Calculated properties

compound	space group	theory	main peak position of the TDDFT energy-loss function [eV]
Co9Si4B2	I-42m	time-dependent r²SCAN	24.0
orthorhombic perovskite CaVO3	-	time-dependent r²SCAN	35.2
MgIrO4	P21/c	time-dependent r²SCAN	27.8
diopside (CaMgSi2O6)	C2/c	time-dependent r²SCAN	23.6
zinc-blende BeS	F-43m	time-dependent r²SCAN	21.5
orthorhombic BaVS3	Cmc21	time-dependent r²SCAN	23.4
FeSi2	Cmce	time-dependent r²SCAN	21.6
Ba2YIrO6	Fm-3m	time-dependent r²SCAN	26.5
YB6	Pm-3m	time-dependent r²SCAN	20.9
CsCl-type ZrCo	-	time-dependent r²SCAN	18.3
Cs2IrOCl5	Cmcm	time-dependent LDA	22.5
MnSc4S7	Cm	time-dependent r²SCAN	20.7
double perovskite La2ZnIrO6	-	time-dependent r²SCAN	31.2
Mn2FeAl4	C2/m	time-dependent r²SCAN	17.8
SiP2O7	P63/m	time-dependent r²SCAN	26.5
GaMo4Se4S4	F-43m	time-dependent r²SCAN	22.1